{"formula": "Cu₂NbZn₃", "sg": "P4/mmm, #123", "case": "(110) surface plane, 8.0 Å film", "xc": "GAM", "density of states within about 0.2 eV of the Fermi level [states/eV per atom]": 0.454}
{"formula": "ordered Hf₀.₅Zr₀.₅Sb₀.₅As₀.₅", "sg": "P3̄m1, #164", "case": "(112̄0) surface plane, 9.7 Å film", "xc": "HSE", "density of states within about 0.2 eV of the Fermi level [states/eV per atom]": 0.323}
{"formula": "Hf2RhZn", "sg": "P4/mmm", "xc": "r2SCAN+rVV10+SOC", "density of states within about 0.2 eV of the Fermi level [states/eV per atom]": 0.544, "mean Fermi velocity [10⁵ m/s]": 4.361}
{"formula": "CaRh2Si2", "sg": "I4/mmm", "xc": "r²SCAN", "density of states within about 0.2 eV of the Fermi level [states/eV per atom]": 0.295}